First-principles data

Pd4Hf3As4(121) slab in Immm, #71 by r2SCAN => E_vac − EF 4.62 eV
Bi3Ba(331) slab in Pm-3m, #221 by r2SCAN => E_vac − EF 3.07 eV
Hf2S3(010) slab in C2/m, #12 by r2SCAN => E_vac − EF 3.95 eV
V5GeSi2(111) slab in I4/mcm, #140 by PBEsol => E_vac − EF 4.25 eV
PtBiSe(100) slab in P213, #198 by r2SCAN => E_vac − EF 4.50 eV
cubic Laves phase Ni2Hf(100) slab, no spin by PBEsol => E_vac − EF 4.12 eV
InRh2NiB(111) slab in P4/mmm, #123, no spin by r2SCAN => E_vac − EF 4.94 eV
Pd4AuB in C2/c, (100) surface by r2SCAN => E_vac − EF 4.83 eV
Hf5Ga2N3(01-12) slab in R-3m, #166 by r2SCAN => E_vac − EF 3.43 eV
HfMoGe in Pnma, (210) surface by PBEsol => E_vac − EF 4.44 eV
GaPtLi2(110) slab in F-43m, #216 by r2SCAN => E_vac − EF 3.80 eV
Be2PtTa2(100) slab in P4/mbm, #127 by r2SCAN => E_vac − EF 3.97 eV
ScZr2Sn in Cmcm, (221) surface by r2SCAN => E_vac − EF 3.68 eV
OsPa(211) slab in Pm-3m, #221 by r2SCAN => E_vac − EF 3.25 eV
trinickel boride (Ni3B) in Pnma, #62, (011) surface plane, no spin by PBEsol => E_vac − EF 4.93 eV
CoZrPa(130) slab in Fddd, #70, no spin by r2SCAN => E_vac − EF 3.83 eV